Calculated properties

[r2SCAN] orthorhombic Nd2Co2SiC [Immm, no. 71]: avg. Bader charge (Nd) = 1.50 e, avg. Bader charge (Co) = -0.52 e, avg. Bader charge (Si) = -0.50 e, avg. Bader charge (C) = -1.46 e
[r2SCAN+rVV10] rhombohedral GeBi2Po4 [R-3m, no. 166]: avg. Bader charge (Ge) = 0.27 e, avg. Bader charge (Bi) = 0.50 e, avg. Bader charge (Po) = -0.32 e
[r2SCAN] brannerite-type ZnV2O6 [C2/m]: avg. Bader charge (Zn) = 1.46 e, avg. Bader charge (V) = 2.32 e, avg. Bader charge (O) = -1.02 e
[r2SCAN] La2ZnIn8 [P4/mmm]: avg. Bader charge (La) = 1.24 e, avg. Bader charge (Zn) = -0.17 e, avg. Bader charge (In) = -0.29 e
[r2SCAN] cubic ScHfRhCu [F-43m, no. 216]: avg. Bader charge (Sc) = 1.56 e, avg. Bader charge (Hf) = 1.50 e, avg. Bader charge (Rh) = -2.03 e, avg. Bader charge (Cu) = -1.04 e
[r2SCAN] rhombohedral ZrCo3 [R-3m, no. 166]: avg. Bader charge (Zr) = 1.51 e, avg. Bader charge (Co) = -0.50 e
[r2SCAN+rVV10] orthorhombic C6H10N2O4 [Ibam, no. 72]: avg. Bader charge (C) = 0.53 e, avg. Bader charge (H) = 0.42 e, avg. Bader charge (O) = -1.24 e, avg. Bader charge (N) = -1.20 e
[r2SCAN+rVV10] monoclinic BaAg2SiTe2Se2 [C2, no. 5]: avg. Bader charge (Ag) = 0.22 e, avg. Bader charge (Ba) = 1.46 e, avg. Bader charge (Si) = 1.60 e, avg. Bader charge (Te) = -0.68 e, avg. Bader charge (Se) = -1.07 e
[r2SCAN] orthorhombic SrIrCuAl5 [Imm2, no. 44]: avg. Bader charge (Sr) = 1.36 e, avg. Bader charge (Ir) = -4.62 e, avg. Bader charge (Cu) = -2.89 e, avg. Bader charge (Al) = 1.23 e
[r2SCAN] tetragonal AcFePH [P4/nmm, no. 129]: avg. Bader charge (Ac) = 1.80 e, avg. Bader charge (Fe) = 0.46 e, avg. Bader charge (P) = -1.55 e, avg. Bader charge (H) = -0.72 e
[r2SCAN] BaSrAuSi3 [Fmmm]: avg. Bader charge (Ba) = 1.22 e, avg. Bader charge (Sr) = 1.43 e, avg. Bader charge (Au) = -1.26 e, avg. Bader charge (Si) = -0.46 e
[r2SCAN+rVV10] RbCuHgSe2 [P2/c]: avg. Bader charge (Rb) = 0.82 e, avg. Bader charge (Cu) = 0.31 e, avg. Bader charge (Hg) = 0.35 e, avg. Bader charge (Se) = -0.73 e
[r2SCAN] Am4Ti4O9S4 [Cm]: avg. Bader charge (Am) = 1.91 e, avg. Bader charge (Ti) = 2.13 e, avg. Bader charge (O) = -1.26 e, avg. Bader charge (S) = -1.22 e
[r2SCAN] ZrPdPt2 [P4/mmm]: avg. Bader charge (Zr) = 1.92 e, avg. Bader charge (Pd) = -0.35 e, avg. Bader charge (Pt) = -0.79 e
[r2SCAN] tetragonal YRu2IrC [P4/mmm, no. 123]: avg. Bader charge (Y) = 1.70 e, avg. Bader charge (Ru) = -0.12 e, avg. Bader charge (Ir) = -0.48 e, avg. Bader charge (C) = -0.99 e
[r2SCAN] rhombohedral Mg2Hf2Pt3 [R-3m, no. 166]: avg. Bader charge (Mg) = 1.55 e, avg. Bader charge (Hf) = 1.82 e, avg. Bader charge (Pt) = -2.25 e